MgZn3Se4 (P-43m), B on Mg's site, an ordered alloy | r2SCAN | Bader charge of the B atom (defect charge +1) 0.78 e
MgZnO2 (Pmc21), B on O's site, an ordered alloy, on the 2a site with 2 Mg + 2 Zn neighbours at a mean 1.98 Å | r2SCAN | Bader charge of the B atom (defect charge +5) 2.41 e | Bader charge of the B atom (defect charge +3) 2.38 e | Bader charge of the B atom (defect charge +2) 1.60 e | Bader charge of the B atom (defect charge +1) 1.30 e
β-Si3N4 (No. 176), B_{i} | r2SCAN (remark: the guest may have taken a host atom's site) | Bader charge of the B atom (defect charge -3) -1.74 e